{"formula": "HoPdIn", "sg": "P6̄2m", "xc": "r²SCAN", "crystal density [g/cm³]": 10.01, "ΔE vs. competing phases [meV atom⁻¹]": -37, "DOS(E_F) [per eV per atom]": 0.75}
{"formula": "scandium aluminate (ScAlO₃)", "sg": "R3̄", "xc": "r²SCAN", "crystal density [g/cm³]": 3.97, "ΔE vs. competing phases [meV atom⁻¹]": 70, "E_coh [eV/atom]": 6.74, "measured": "ScAlO3 (perovskite, Pnma): density 4.28 g/cm³"}
{"formula": "AuTi₅N₄", "sg": "R3̄m", "xc": "r²SCAN", "crystal density [g/cm³]": 7.41, "ΔE vs. competing phases [meV atom⁻¹]": 30, "E_coh [eV/atom]": 6.25, "DOS(E_F) [per eV per atom]": 0.61}
{"formula": "HfFeAl", "sg": "Cmcm", "xc": "r²SCAN", "crystal density [g/cm³]": 9.21, "ΔE vs. competing phases [meV atom⁻¹]": 7, "E_coh [eV/atom]": 5.27, "DOS(E_F) [per eV per atom]": 0.40}
{"formula": "(NO₂)₈NbSb₇F₄₈", "sg": "Immm", "xc": "optB86b-vdW", "crystal density [g/cm³]": 3.36, "ΔE vs. competing phases [meV atom⁻¹]": -7}
{"formula": "SrBiO2Cl", "sg": "Cmcm", "xc": "r²SCAN+rVV10", "crystal density [g/cm³]": 6.17, "ΔE vs. competing phases [meV atom⁻¹]": -55, "E_coh [eV/atom]": 4.57}
{"formula": "Nb₅C₂", "sg": "C2/c", "xc": "LDA", "crystal density [g/cm³]": 8.17, "ΔE vs. competing phases [meV atom⁻¹]": 86, "DOS(E_F) [per eV per atom]": 0.60}
{"formula": "Ti₄WIr₃", "sg": "P4/mmm", "xc": "r²SCAN", "crystal density [g/cm³]": 13.08, "ΔE vs. competing phases [meV atom⁻¹]": 74, "E_coh [eV/atom]": 6.73, "DOS(E_F) [per eV per atom]": 0.79}
{"formula": "tetragonal Mo5Si3", "sg": "I4/mcm", "xc": "PBEsol", "crystal density [g/cm³]": 8.34, "DOS(E_F) [per eV per atom]": 0.53, "measured": "density 8.12 g/cm³ (D8m)"}
{"formula": "Zr3Te2", "sg": "I4/mmm", "xc": "r²SCAN+rVV10", "crystal density [g/cm³]": 6.86, "E_coh [eV/atom]": 5.44, "DOS(E_F) [per eV per atom]": 0.369}
{"formula": "Sr7Cu16CrO24", "sg": "Cm", "xc": "r²SCAN", "crystal density [g/cm³]": 5.48, "ΔE vs. competing phases [meV atom⁻¹]": 85, "E_coh [eV/atom]": 4.51}
{"formula": "double perovskite Sr₂LaBiO₆", "xc": "r²SCAN", "crystal density [g/cm³]": 6.47, "E_coh [eV/atom]": 5.28}
{"formula": "ZnSnBi₂", "sg": "I4̄2d", "xc": "r²SCAN+rVV10", "crystal density [g/cm³]": 7.34, "ΔE vs. competing phases [meV atom⁻¹]": 76, "E_coh [eV/atom]": 2.48, "DOS(E_F) [per eV per atom]": 0.05}
{"formula": "HfTaFe₄", "sg": "P3̄m1", "xc": "r²SCAN", "crystal density [g/cm³]": 11.52, "ΔE vs. competing phases [meV atom⁻¹]": 13, "E_coh [eV/atom]": 5.65, "DOS(E_F) [per eV per atom]": 0.70}
{"formula": "Sr₂₄Hf₃SiO₃₂", "sg": "Pm3̄m", "xc": "r²SCAN", "crystal density [g/cm³]": 5.15, "ΔE vs. competing phases [meV atom⁻¹]": 82, "E_coh [eV/atom]": 5.73}
{"formula": "Ca2TiIrO6", "sg": "P21/c", "xc": "r²SCAN", "crystal density [g/cm³]": 6.13, "ΔE vs. competing phases [meV atom⁻¹]": 17, "E_coh [eV/atom]": 5.96}
{"formula": "CoTh₃Te₂", "sg": "Cmcm", "xc": "r²SCAN", "crystal density [g/cm³]": 10.45, "ΔE vs. competing phases [meV atom⁻¹]": 223, "E_coh [eV/atom]": 5.28, "DOS(E_F) [per eV per atom]": 0.67}
{"formula": "SrCa2P2", "sg": "Pnma", "xc": "r²SCAN+rVV10", "crystal density [g/cm³]": 2.88, "ΔE vs. competing phases [meV atom⁻¹]": 43, "E_coh [eV/atom]": 4.01}
{"formula": "NbRhSn", "sg": "F-43m", "xc": "r²SCAN+rVV10", "crystal density [g/cm³]": 8.97, "ΔE vs. competing phases [meV atom⁻¹]": -149, "E_coh [eV/atom]": 5.89, "measured": "density 9.06 g/cm³ (AgAsMg type, powder, X-ray density)"}
{"formula": "Ba₂HgO₂Cl₂", "sg": "C2/m", "xc": "optB86b-vdW", "crystal density [g/cm³]": 5.61, "ΔE vs. competing phases [meV atom⁻¹]": -51}
{"formula": "YAsO3", "sg": "R3m", "xc": "r²SCAN", "crystal density [g/cm³]": 4.05, "ΔE vs. competing phases [meV atom⁻¹]": 77, "E_coh [eV/atom]": 5.69}
{"formula": "Lu7Pt3", "sg": "P63mc", "xc": "r²SCAN", "crystal density [g/cm³]": 12.10, "ΔE vs. competing phases [meV atom⁻¹]": 40, "E_coh [eV/atom]": 5.61, "DOS(E_F) [per eV per atom]": 1.08}
{"formula": "MgBe₇Sn₈Sb₁₆", "sg": "I4̄", "xc": "HSEsol", "crystal density [g/cm³]": 5.54, "ΔE vs. competing phases [meV atom⁻¹]": 15}
{"formula": "CuGaGeS₄", "sg": "I4̄", "xc": "r²SCAN+rVV10", "crystal density [g/cm³]": 3.95, "ΔE vs. competing phases [meV atom⁻¹]": -6, "E_coh [eV/atom]": 3.95, "measured": "CuGaGeS4 (tetragonal): density 3.83 g/cm³ (directly measured density)"}
{"formula": "K2Ti8O17", "sg": "C2/m", "xc": "r²SCAN+U", "crystal density [g/cm³]": 3.41, "ΔE vs. competing phases [meV atom⁻¹]": 16}
{"formula": "α-HC(NH2)2SnI3", "sg": "Amm2", "xc": "r²SCAN+rVV10", "crystal density [g/cm³]": 3.66, "ΔE vs. competing phases [meV atom⁻¹]": 64, "E_coh [eV/atom]": 3.43}
{"formula": "LaScGe", "sg": "I4/mmm", "xc": "r²SCAN", "crystal density [g/cm³]": 5.45, "ΔE vs. competing phases [meV atom⁻¹]": -33, "DOS(E_F) [per eV per atom]": 0.51}
{"formula": "MnNi₄Ga₃", "sg": "P4/mmm", "xc": "r²SCAN", "crystal density [g/cm³]": 8.64, "ΔE vs. competing phases [meV atom⁻¹]": 32, "E_coh [eV/atom]": 4.16, "DOS(E_F) [per eV per atom]": 0.48}
{"formula": "GdHg5", "sg": "Cmmm", "xc": "r²SCAN", "crystal density [g/cm³]": 13.30, "ΔE vs. competing phases [meV atom⁻¹]": 10, "E_coh [eV/atom]": 1.32, "DOS(E_F) [per eV per atom]": 0.47}
{"formula": "Au₂TiAl", "sg": "Fm3̄m", "xc": "r²SCAN+rVV10", "crystal density [g/cm³]": 11.94, "E_coh [eV/atom]": 4.53, "DOS(E_F) [per eV per atom]": 0.45}
{"formula": "Ca₂Pd₂Bi", "sg": "Fdd2", "xc": "r²SCAN", "crystal density [g/cm³]": 6.98, "ΔE vs. competing phases [meV atom⁻¹]": 109, "E_coh [eV/atom]": 3.66, "DOS(E_F) [per eV per atom]": 0.63}
{"formula": "Ag₂GeSe₂S", "sg": "Cmc2₁", "xc": "r²SCAN+rVV10", "crystal density [g/cm³]": 5.54, "ΔE vs. competing phases [meV atom⁻¹]": 31, "E_coh [eV/atom]": 3.37}